DFT results

MnCoAl2 [P4/mmm], (102) surface by r2SCAN → r²SCAN adsorption energy of Cl -1.616 eV
Hf$_3$Te$_2$ [I4/mmm], (001)-oriented surface by r2SCAN → r²SCAN adsorption energy of Cl -0.13 eV
GdCo$_{12}$B$_6$ [R$\bar{3}$m], (02$\bar{2}$1)-oriented surface by r2SCAN → r²SCAN adsorption energy of Cl -2.378 eV
TiCuSn [P6$_3$mc], (10$\bar{1}$2)-oriented surface by r2SCAN → r²SCAN adsorption energy of Cl -2.349 eV
Pr2Al3Si [Pmm2] by r2SCAN → r²SCAN adsorption energy of Cl -2.399 eV
NbW$_8$ [I4/mmm] by r2SCAN (remark: −2.16 eV on another face) → r²SCAN adsorption energy of Cl -2.40 eV
BaCoO$_3$ [C2/m], (11$\bar{1}$)-oriented surface by r2SCAN → r²SCAN adsorption energy of Cl -0.21 eV
B2 CoBe, (110)-oriented surface, slab: large by r2SCAN → r²SCAN adsorption energy of Cl -1.815 eV
Ta$_2$NbSe$_2$S$_4$ [Cm], (001)-oriented surface by r2SCAN → r²SCAN adsorption energy of Cl 0.76 eV
CeCo3B2(10-11) [P6/mmm] by r2SCAN → r²SCAN adsorption energy of Cl -2.307 eV
Sc$_3$Cu$_2$Ga [P$\bar{3}$m1], (11$\bar{2}$0)-oriented surface, slab: large by r2SCAN → r²SCAN adsorption energy of Cl -2.97 eV, *OH adsorption energy ΔE from r2SCAN -2.68 eV, r²SCAN adsorption energy difference ΔE_Cl − ΔE_OH -0.293 eV
LiMg$_2$ [I4/mmm] by r2SCAN (remark: −2.29 eV and −2.42 eV on other faces) → r²SCAN adsorption energy of Cl -2.62 eV
Ti2AlN [P63/mmc], (10-10) surface by r2SCAN → r²SCAN adsorption energy of Cl -2.302 eV
Cu3Ru4O12 [Im-3], (110) surface by r2SCAN → r²SCAN adsorption energy of Cl -0.59 eV
Ta3C2 [P-3m1], (01-17) surface by r2SCAN → r²SCAN adsorption energy of Cl -2.60 eV, r2SCAN-calculated ΔΔE_ads(H − Cl) 1.28 eV
ZrGe$_2$ [Cmcm], (021)-oriented surface, slab: large by r2SCAN → r²SCAN adsorption energy of Cl -1.50 eV
Ti$_3$N$_2$ [R$\bar{3}$c] by r2SCAN (remark: −2.95 eV on another face) → r²SCAN adsorption energy of Cl -3.23 eV
Ti$_6$N [P$\bar{3}$1m], (0001)-oriented surface, slab: large by r2SCAN → r²SCAN adsorption energy of Cl -3.05 eV, *OH adsorption energy ΔE from r2SCAN -3.00 eV, r²SCAN adsorption energy difference ΔE_Cl − ΔE_OH -0.053 eV
Mn11Pb8 [Pnma], (001) surface by r2SCAN → r²SCAN adsorption energy of Cl -1.90 eV
TiAsTe [Immm], (001) surface, slab: large by r2SCAN → r²SCAN adsorption energy of Cl -1.694 eV
Ti$_4$MnRu$_3$ [P4/mmm], (001)-oriented surface, slab: large by r2SCAN → r²SCAN adsorption energy of Cl -2.83 eV, *OH adsorption energy ΔE from r2SCAN -2.19 eV, r²SCAN adsorption energy difference ΔE_Cl − ΔE_OH -0.641 eV
Ti$_3$GaO [Cmcm], (130)-oriented surface, slab: large by r2SCAN → r²SCAN adsorption energy of Cl -2.95 eV